Computed values

V₂TaNb₂C₅ (space group C2/m), neutral Vac_V, 30-atom cell, μi = μi(pure element)
functional: PET-OMAD-S (machine-learned potential)
defect formation energy: 4.45 eV

AgRh₅Se₈ (space group I-4m2), neutral V_Rh (6-fold site), 28-atom cell, μi = μi(pure element)
functional: r2SCAN+SOC
defect formation energy: 2.18 eV

K3AuSn4 (space group Pmmn), neutral Au vacancy, 32-atom cell, from the pure elements
functional: HSE06 hybrid DFT
remark: doubtful: it includes the strain energy of another functional's geometry
defect formation energy: 1.50 eV

Ta₂TiC₃ (space group P-3m1), neutral V_C (site 3 of 4), 48-atom cell, μi = μi(pure element)
functional: DFT (PBEsol)
defect formation energy: 0.78 eV